formula & case & method & remark & result \\
\hline
ionization equilibrium Zn(C6H4O2)(H2O)4 ⇄ H⁺ + Zn(C6H4O2)(OH)(H2O)⁻ + 2 H2O in aqueous medium & ligand, in any protonation state: catecholate & r²SCAN-D4/SMD//B3LYP-D4 with no outer waters and a literature proton hydration energy & the same calculation in ωB97M-V/SMD missed its lab check; the method's mean absolute error on like measurements is 4.0 log units & pKa at 25 °C 8.4 \\
acid dissociation [PbCl2(H2O)] ⇌ [PbCl2(OH)]⁻ + H⁺ in water & - & ωB97M-V/SMD//B3LYP-D4 with no outer waters and a literature proton hydration energy & this method missed its lab check; the method's mean absolute error on like measurements is 4.1 log units & pKa at 25 °C 8.2; standard Gibbs energy of reaction at 25 °C 46.9 kJ/mol \\
deprotonation of [Pd(NH3)(H2O)3]²⁺ in water to give [Pd(NH3)(OH)(H2O)2]⁺ and H⁺ & - & PBE0-D3(BJ)/SMD//B3LYP-D4 with no outer waters and a literature proton hydration energy & the same calculation in ωB97M-V/SMD missed its lab check; the method's mean absolute error on like measurements is 4.1 log units & pKa at 25 °C 1.7 \\
aqueous deprotonation reaction [GaF2(H2O)4]⁺ → [GaF2(OH)(H2O)3] + H⁺ & - & r²SCAN-D4/SMD//B3LYP-D4 with 12 explicit outer waters & the same calculation in ωB97M-V/SMD missed its lab check; the method's mean absolute error on like measurements is 2.6 log units & pKa at 25 °C 4.3 \\
the aqueous equilibrium [Ga(C6H5O2)(H2O)4]²⁺ ⇌ [Ga(C6H4O2)(H2O)4]⁺ + H⁺ & ligand, in any protonation state: catecholate & PBE0-D3(BJ)/SMD//B3LYP-D4 with 12 explicit outer waters & the same calculation in ωB97M-V/SMD missed its lab check; the method's mean absolute error on like measurements is 2.2 log units & pKa at 25 °C -2.3 \\
aqueous deprotonation reaction [Ni(OH)2(H2O)4]⁺ → [Ni(OH)3(H2O)3] + H⁺ & - & ωB97M-V/C-PCM//B3LYP-D4 with no outer waters and a literature proton hydration energy & the same calculation in ωB97M-V/SMD missed its lab check & pKa at 25 °C 3.5 \\
H⁺ release from [Co(C3H4N2)(H2O)5]³⁺ to form [Co(C3H3N2)(H2O)5]²⁺ in aqueous solution & ligand, in any protonation state: imidazole & ωB97M-V/C-PCM//B3LYP-D4 with no outer waters and a literature proton hydration energy & the same calculation in ωB97M-V/SMD missed its lab check; a ligand is largely a radical, so the oxidation state is only formal; a species may have a lower form & pKa at 25 °C -10.1 \\
aqueous equilibrium [Zn(C4H5O6)(H2O)4]⁺ + H2O ⇌ [Zn(C4H4O6)(H2O)5] + H⁺ & ligand, in any protonation state: L-tartrate & r²SCAN-D4/SMD//B3LYP-D4 with 12 explicit outer waters & the same calculation in ωB97M-V/SMD missed its lab check; the method's mean absolute error on like measurements is 2.6 log units & pKa at 25 °C 1.1 \\
acid dissociation [HfCl3(OH)(H2O)2] ⇌ [HfCl3(OH)2(H2O)]⁻ + H⁺ in water & - & ωB97M-V/SMD//B3LYP-D4 with 12 explicit outer waters plus a DLPNO-CCSD(T) correction found without them & the same calculation in ωB97M-V/SMD missed its lab check; the method's mean absolute error on like measurements is 1.9 log units & pKa at 25 °C 3.8 \\
reaction [Fe(OH)2(H2O)3](aq) ⇌ [Fe(OH)3(H2O)]⁻(aq) + H2O + H⁺(aq) & - & ωB97M-V/SMD//B3LYP-D4 with no outer waters and a literature proton hydration energy & this method missed its lab check; the method's mean absolute error on like measurements is 4.1 log units & pKa at 25 °C 12.7; standard Gibbs energy of reaction at 25 °C 72.6 kJ/mol \\
acid dissociation [PtCl2(OH)2(H2O)2] ⇌ [PtCl2(OH)3(H2O)]⁻ + H⁺ in water & - & DLPNO-CCSD(T)/CBS//B3LYP-D4 plus ωB97M-V/SMD solvation with no outer waters and a literature proton hydration energy & the same calculation in ωB97M-V/SMD missed its lab check; the method's mean absolute error on like measurements is 4.4 log units & pKa at 25 °C 3.4 \\
H⁺ release from [Ru(C3H4N2)(H2O)5]³⁺ to form [Ru(C3H4N2)(OH)(H2O)4]²⁺ in aqueous solution & ligand, in any protonation state: pyrazole & PBE0-D3(BJ)/SMD//B3LYP-D4 with no outer waters and a literature proton hydration energy & the same calculation in ωB97M-V/SMD missed its lab check; the method's mean absolute error on like measurements is 4.1 log units & pKa at 25 °C -3.7 \\
the aqueous equilibrium NH2OH ⇌ NH2O⁻ + H⁺ & ligand, in any protonation state: hydroxylamine & ωB97M-V/SMD//B3LYP-D4 with no outer waters and a literature proton hydration energy & this method missed its lab check; the method's mean absolute error on like measurements is 3.0 log units & pKa at 25 °C 24.4; standard Gibbs energy of reaction at 25 °C 139.4 kJ/mol \\
acid dissociation [Pt(OH)2(H2O)2] ⇌ [Pt(OH)3(H2O)]⁻ + H⁺ in water & - & ωB97M-V/SMD//B3LYP-D4 with 12 explicit outer waters plus a DLPNO-CCSD(T) correction found without them & the same calculation in ωB97M-V/SMD missed its lab check; the method's mean absolute error on like measurements is 1.9 log units & pKa at 25 °C 8.5 \\
aqueous deprotonation reaction [Co(C2H4NO2)(H2O)4]⁺ → [Co(C2H4NO2)(OH)(H2O)3] + H⁺ & ligand, in any protonation state: glycinate & LC-ωPBE-D3(BJ)/SMD//B3LYP-D4 with no outer waters and a literature proton hydration energy & the same calculation in ωB97M-V/SMD missed its lab check; the method's mean absolute error on like measurements is 4.1 log units & pKa at 25 °C 13.0 \\
aqueous deprotonation reaction [Al(SO4)(H2O)5]⁺ → [Al(SO4)(OH)(H2O)4] + H⁺ & ligand, in any protonation state: sulfate & DLPNO-CCSD(T)/CBS//B3LYP-D4 plus ωB97M-V/SMD solvation with no outer waters and a literature proton hydration energy & the same calculation in ωB97M-V/SMD missed its lab check; the method's mean absolute error on like measurements is 4.4 log units & pKa at 25 °C 1.8 \\
the aqueous equilibrium [Zr(C3H2O4)(OH)2(H2O)3] ⇌ [Zr(C3H2O4)(OH)3(H2O)]⁻ + H2O + H⁺ & ligand, in any protonation state: malonate & PBE0-D3(BJ)/SMD//B3LYP-D4 with no outer waters and a literature proton hydration energy & the same calculation in ωB97M-V/SMD missed its lab check; the method's mean absolute error on like measurements is 4.1 log units & pKa at 25 °C 2.6 \\
acid dissociation [Co(OH)3(H2O)3] ⇌ [Co(OH)4(H2O)2]⁻ + H⁺ in water & - & ωB97M-V/SMD//B3LYP-D4 with 12 explicit outer waters plus a DLPNO-CCSD(T) correction found without them & the same calculation in ωB97M-V/SMD missed its lab check; the method's mean absolute error on like measurements is 1.9 log units; a large T1 diagnostic & pKa at 25 °C 11.6 \\
acid dissociation [Co(C2O4)(H2O)4] ⇌ [Co(C2O4)(OH)(H2O)3]⁻ + H⁺ in water & ligand, in any protonation state: oxalate & ωB97M-V/SMD//B3LYP-D4 with no outer waters and a literature proton hydration energy & this method missed its lab check; the method's mean absolute error on like measurements is 4.1 log units & pKa at 25 °C 10.4; standard Gibbs energy of reaction at 25 °C 59.5 kJ/mol \\
deprotonation of [GaF(H2O)5]²⁺ in water to give [GaF(OH)(H2O)4]⁺ and H⁺ & - & r²SCAN-D4/SMD//B3LYP-D4 with 12 explicit outer waters & the same calculation in ωB97M-V/SMD missed its lab check; the method's mean absolute error on like measurements is 2.6 log units & pKa at 25 °C 2.1 \\
deprotonation of [Al(H3SiO4)(H2O)5]²⁺ in water to give [Al(H3SiO4)(OH)(H2O)4]⁺ and H⁺ & ligand, in any protonation state: silicate & ωB97M-V/SMD//B3LYP-D4 with 12 explicit outer waters plus a DLPNO-CCSD(T) correction found without them & the same calculation in ωB97M-V/SMD missed its lab check; the method's mean absolute error on like measurements is 1.9 log units & pKa at 25 °C 5.2 \\
reaction [TaF4(OH)2]⁻(aq) ⇌ [TaOF4(OH)]²⁻(aq) + H⁺(aq) & - & ωB97M-V/SMD//B3LYP-D4 with no outer waters and a literature proton hydration energy & this method missed its lab check; the method's mean absolute error on like measurements is 4.1 log units & pKa at 25 °C 8.7; standard Gibbs energy of reaction at 25 °C 49.5 kJ/mol \\
reaction [NbO(H2PO4)(OH)2(H2O)2](aq) ⇌ [NbO(HPO4)(OH)2(H2O)]⁻(aq) + H2O + H⁺(aq) & ligand, in any protonation state: phosphate & ωB97M-V/SMD//B3LYP-D4 with 12 explicit outer waters plus a DLPNO-CCSD(T) correction found without them & the same calculation in ωB97M-V/SMD missed its lab check; the method's mean absolute error on like measurements is 1.9 log units & pKa at 25 °C 6.2 \\
the aqueous equilibrium [Ge(C2O4)(OH)3(H2O)]⁻ ⇌ [Ge(C2O4)(OH)4]²⁻ + H⁺ & ligand, in any protonation state: oxalate & ωB97M-V/SMD//B3LYP-D4 with no outer waters and a literature proton hydration energy & this method missed its lab check; the method's mean absolute error on like measurements is 4.1 log units & pKa at 25 °C 5.4; standard Gibbs energy of reaction at 25 °C 31.0 kJ/mol \\